We ran r2SCAN on a Si dangling bond (backed by two Si and one Ge, a centre of the Pb family) with B in place of the Si near the interface of SiO2 on Si0.5Ge0.5(001) strained to Si (0.9 Å into the Si0.5Ge0.5 from interface 1) (remark: one site in one model; shallow levels aren't counted) and found that its energetically favoured charge state with E<sub>F</sub> at the top of the Si<sub>0.5</sub>Ge<sub>0.5</sub> valence band is 0.00 e and its lowest-energy charge state with the Fermi level at the Si<sub>0.5</sub>Ge<sub>0.5</sub> CBM is -1 e.
When a Ge vacancy near the interface of pseudomorphic Si0.5Ge0.5 on Si(001) (0.7 Å into the Si0.5Ge0.5 from interface 1, at a site bonded to 1 Ge + 3 Si) is calculated with HISS (remark: one site in one model; shallow levels aren't counted; a nearby site is lower; a lower state of another sort isn't counted; includes a wider rearrangement of the stack), the energetically favoured charge state with E<sub>F</sub> at the top of the Si<sub>0.5</sub>Ge<sub>0.5</sub> valence band is 0.00 e and the lowest-energy charge state with the Fermi level at the Si<sub>0.5</sub>Ge<sub>0.5</sub> CBM is -2 e.